Simulation summary

nitrided SiO2 on the polar faces of 4H-SiC, O vacancy with added H (charge -1; 1.6 Å into the amorphous SiO2 from the interface at the Si face (0001) of 4H-SiC; nearest its centre are Si at 0.6 Å, O at 1.5 Å and O at 1.5 Å) in a stack; PBEsol on HSE06 geometries (remark: atoms' shifts narrowly missed their lab check; one small model of the interface; a lower structure may be missing); initial-state Si 2p binding energy shift due to the defect, for a single atom 0.6 Å from the defect centre: -0.91 eV; defect-induced initial-state O 1s binding-energy shift for one atom 1.5 Å from the defect center (lower-valued of 2 site types at that distance): -0.59 eV; initial-state O 1s core-level shift (CLS) in binding energy due to the defect for a single atom at 1.5 Å from its centre (higher in value of 2 inequivalent sites there): -0.48 eV; initial-state N 1s binding energy shift due to the defect, for a single atom 1.8 Å from the defect centre: -0.48 eV; initial-state Si 2p binding energy shift due to the defect, for a single atom 2.8 Å from the defect centre: -0.56 eV; defect-induced initial-state Si 2p binding-energy shift for one atom 3.0 Å from the defect center (lower-valued of 2 site types at that distance): -1.92 eV